First-principles data

We ran PBEsol ΔSCF on r2SCAN+rVV10 geometries on a surface In atom (bonded to 5 O; 1.5 Å below the adsorbate-free surface's top heavy atom) beside the adsorbed product of the step O-H* + MgCp2 → O-Mg(C5H5)* + CpH on hydroxylated (111)-oriented slab of bixbyite In2O3 with 3.4 bridged OH groups per nm² (adsorption density 0.56 nm⁻²) (remark: its lab check passed, but had no case like this; the product may have lower forms) and found that its In 3d5/2 core-level shift with respect to the substrate line is 0.48 eV. We ran all-electron r2SCAN ΔSCF on r2SCAN+rVV10 geometries on an In atom (bonded to 5 C) of gaseous (cyclopentadienyl)indium (InCp) (free molecule) (remark: its lab check passed, but lacked some of these elements) and found that its ΔBE(In 3d5/2) vs. In bonded to 3 C in InMe3(g) is 0.13 eV. We ran r2SCAN ΔSCF on r2SCAN+rVV10 geometries on an In atom (in C2H6In; bonded to 2 C, and to 2 P of the surface) of the adsorbed product of the step InMe3 → InMe2* + Me* on bare (110) face of InP (adsorption density 0.68 nm⁻²) (remark: not checked against measurements; the product may have lower forms) and found that its ΔBE(In 3d5/2) vs. In bonded to 3 C in InMe3(g) is -1.14 eV, its In 3d5/2 ΔBE (initial state) relative to In bonded to 3 C in gaseous trimethylindium (TMIn) is 1.05 eV and its final-state part of the In 3d5/2 CLS vs. In bonded to 3 C in gas-phase trimethylindium is -2.19 eV. When an In atom (in C2H6In; bonded to 2 C, and to N and Ti of the surface) of the adsorbed product of the step InMe3 → InMe2* + Me* on bare (100) face of TiN (adsorption density 0.86 nm⁻²) is calculated with r2SCAN ΔSCF on r2SCAN+rVV10 geometries (remark: not checked against measurements; the product may have lower forms), the work-function-corrected In 3d5/2 core-level shift relative to In bonded to 3 C in gaseous InMe3 (adsorbate-free surface Φ added) is -4.09 eV, the initial-state part of the In 3d5/2 shift (relative to In bonded to 3 C in gaseous InMe3, after adding the adsorbate-free surface's work function) is -1.26 eV and the final-state (screening) part of the In 3d5/2 shift (relative to In bonded to 3 C in gaseous InMe3, after adding the adsorbate-free surface's work function) is -2.83 eV. We ran PBEsol ΔSCF on r2SCAN+rVV10 geometries on an In atom (bonded to 2 C and Cl, and to O of the surface) of intact adsorbed InMe2Cl on OH-terminated α-cristobalite SiO2(101) bearing 4.9 single Si–OH groups per square nanometer (adsorption density 0.61 nm⁻²) (remark: not checked against measurements) and found that its core-level In 3d5/2 binding-energy shift (relative to In bonded to 2 C and Cl in gaseous InMe2Cl) is -0.87 eV.